## Y₆P₅As (space group C2/m), (010)-oriented surface, t_film = 11.9 Å
HSEsol results
electronic DOS in a window of about ±0.2 eV centered on the Fermi energy: 0.058 states/eV per atom

## BaPd2Ge (space group R-3m), (11-20) surface, 6.5 Å film
r²SCAN results
electronic DOS in a window of about ±0.2 eV centered on the Fermi energy: 0.593 states/eV per atom

## MgFe₆P₄ (space group P6̄m2), As incorporated on the P sublattice (As(P)) (6-fold site), 1-in-12 replacement
TM results
electronic DOS in a window of about ±0.4 eV centered on the Fermi energy: 0.951 states/eV per atom

## V₂Mo₂C₃ (space group C2/m), (001)-oriented surface, t_film = 5.1 Å
mBEEF results
remark: doubtful: it includes the strain energy of another functional's geometry
surface energy per unit area: 2.3 J/m2

## Sr₂MgAg₃Bi₄ (space group C222)
PBEsol results
a-axis length: 6.760 angstrom
b-axis lattice constant: 6.789 angstrom
lattice constant c: 12.22 angstrom

## CaAuAl₂ (space group Cmcm), Pb incorporated on the Al sublattice (Pb(Al)), 1-in-16 replacement
r2SCAN+rVV10 results
electronic DOS in a window of about ±0.4 eV centered on the Fermi energy: 0.278 states/eV per atom

## TaNi5 (space group Cmmm), (100) surface, 3.6 Å film
r²SCAN results
average nearest-neighbor distance: 2.384 angstrom
extent of the slab's atomic coordinates along the surface normal: 1.703 angstrom
minimum atomic pair distance r_min: 2.357 angstrom

## LaY2In6 (space group P6/mmm)
r²SCAN results
electronic DOS in a window of about ±0.4 eV centered on the Fermi energy: 0.442 states/eV per atom

## RhCo₃Ni₂ (space group Pm)
r²SCAN results
a-axis length: 2.554 angstrom
b-axis lattice constant: 4.088 angstrom
lattice constant c: 6.620 angstrom
ρ_calc: 9.724 g/cc
average nearest-neighbor distance: 2.465 angstrom
average distance d_avg from Co to the 12 nearest atoms: 2.519 angstrom

## Hf₄CN (space group I4₁md)
PBEsol results
mean atomic volume: 16 Å3/atom

## IrNiRhAl₄ (space group Amm2)
r²SCAN results
electronic DOS in a window of about ±0.4 eV centered on the Fermi energy: 0.370 states/eV per atom

## Fe3Ir (space group Fm-3m), Co substituting for Fe (next to 8 Fe), 1 in 24
PBEsol results
substitution energy E_sub: 0.1 eV

## Zr₂Mo₃Si₄ (space group P2₁/c), neutral Ar in an interstitial position (Arᵢ), 36-atom supercell
HSE06 results
electronic DOS in a window of about ±0.4 eV centered on the Fermi energy: 0.419 states/eV per atom

## Hf₂ZrSn₂S₁₀ (space group Cm)
rVV10 results
remark: doubtful: the gap is so narrow that the bands may be inverted
me*: 0.48 m_e

## Sr₄HfTiO₈ (space group Cmmm)
SCAN results
remark: doubtful: it includes the strain energy of another functional's geometry
ΔH_mix relative to Sr₂TiO₄ (I4/mmm) and Sr₂HfO₄ (I4/mmm): 3.117 meV atom⁻¹

## Cs2TeO2F4 (space group C2/m), (010) surface, 9.4 Å film
r2SCAN+D4 results
VBM depth below vacuum: 6.3 eV

## Rb₂InBiI₆ (space group R3)
HSE06 results
a-axis length: 8.849 angstrom
lattice constant c: 22.12 angstrom

## NbW₃ (space group Fm3̄m)
PBEsol results
mean atomic volume: 16 Å3/atom

## NbRh (space group P4/mmm), (101)-oriented surface, t_film = 6.8 Å
HSE06 results
calculated band gap: 0.0 eV
experiment: bulk NbRh (L1_0, P4/mmm): band gap = 0 eV (a metal, no gap)

## Sr2IrN2 (space group I4/mmm), neutral N vacancy, 25-atom cell
vdW-DF2 results
electronic DOS in a window of about ±0.4 eV centered on the Fermi energy: 0.719 states/eV per atom

## CaSc2Pt3 (space group P4/mmm), (110) surface, 9.2 Å film
LDA results
calculated band gap: 0.0 eV

## SiC₂N₄ (space group Pn3̄m), Mo incorporated on the Si sublattice (Mo(Si)), 1-in-8 replacement
vdW-DF2 results
calculated widest gap in the density of states around EF: 1.581 eV
calculated E_gap (HOMO-LUMO): 0.863 eV

## Sc₆Cu₅Zn (space group Cmmm), W incorporated on the Sc sublattice (W(Sc)) (next to 7 Cu, 6 Sc and 1 Zn), 1-in-18 replacement
r²SCAN results
electronic DOS in a window of about ±0.4 eV centered on the Fermi energy: 0.754 states/eV per atom

## aluminum germanide (Al6Ge5) (space group R-3c, No. 167), Bi atom occupying an Al lattice site, 1 in 24
rev-vdW-DF2 results
remark: doubtful: it includes the strain energy of another functional's geometry
substitution energy E_sub: 1.6 eV